At the HSE level, Te on Si's site near the interface of pseudomorphic Si0.75Ge0.25 on Si(001) (2.0 Å into the Si from interface 1, at a site bonded to 4 Si) (remark: one site in one model; this method missed its lab check) shows a trap energy E_T − E_v in Si0.75Ge0.25 band-edge reference, vertical transition +2 → +1 of 0.51 eV, a structural relaxation energy after vertical charging, q = +2 to q = +1 of 0.03 eV, a trap energy E_T − E_v in Si0.75Ge0.25 band-edge reference, vertical transition +1 → +2 of 0.45 eV, a structural relaxation energy after vertical charging, q = +1 to q = +2 of 0.03 eV and a mass-weighted atomic displacement on charge capture or emission, ΔQ (+2/+1) of 0.6 amu^½ Å.
At the r2SCAN+rVV10 level, the band of the C-H stretch of CH bonded to two C and Hf (mixed with the O-H stretch of hydrogen-bonded OH bonded to Si; 11 modes per cell) at the reacting site after the step O-Hf(C5H5)2Cl* + H2O → O-Hf(C5H5)2(OH)* + HCl (earlier: HfCp2Cl2 binds at O-H and loses Cl as HCl) on α-cristobalite SiO2(101) with 4.9 single silanols per nm² (1.6 nm² cell) (remark: such values missed their lab check in r2SCAN+rVV10; the product may have lower forms; rough for a hydrogen-bonded group) shows a Morse-corrected vibrational frequency of 3068 cm⁻¹.
At the r²SCAN level, an O atom (bonded to 2 In and 2 Zn; 3.08 Å from the defect) at an O vacancy holding one H (charge -1; as H on metal; the missing O was bonded to 2 In and 2 Zn; nearest metals Zn at 1.7 Å, In at 2.2 Å, Zn at 2.3 Å, In at 2.6 Å and Zn at 3.7 Å) in amorphous phase of In-Ga-Zn-O with 3:1:1 cation stoichiometry (remark: not checked against measurements; a learned potential made the glass; it may ionize in a larger cell; metals trap two of the electrons, and in HSE06 such forms are almost never as stable as charge +1; without the cell's charged background, about 0.2 eV higher per unit of positive charge; with the core hole its sign may differ) shows an initial-state O 1s core-level shift (CLS) from the mean O binding energy in the defect-free film of -0.28 eV and an initial-state O 1s core-level shift (CLS) from the same atom's binding energy in the pristine structure of -0.18 eV.
According to RPBE//rev-vdW-DF2, atomic I on NiSi2(111), Si termination, precovered by 6.9 I per nm² (1.15 nm² cell) (remark: the same calculation in rev-vdW-DF2 missed its lab check on clean surfaces) has an E_ad (negative = bound) of -1.17 eV and an adsorption energy penalty vs. the clean surface (positive = weaker binding) of 0.89 eV.